crystal, case, theory, remark, result
"hydroxylated monoclinic ZrO2(-111), with 4.5 bridging OH per nm²", "F atom (in CF; bonded to C) of reacted CF2 (split into CHFO (with OH from the slab, on Zr) and F (on Zr)), coverage 0.75 per nm²", r2SCAN ΔSCF on r2SCAN+rVV10 geometries, not checked against measurements; other products may be lower, ΔBE_initial(F 1s) vs. F bonded to C in CF2(g) 0.01 eV
bare β-Si3N4(0001), "F atom (bonded to S; one of 5 alike) of intact adsorbed SF6, coverage 0.67 per nm²", r2SCAN ΔSCF on r2SCAN+rVV10 geometries, "not checked against measurements; the surface is metastable, as it has a lower form; at best metastable, as a reacted form is lower", ΔBE_initial(F 1s) vs. F bonded to S in SF6(g) 1.54 eV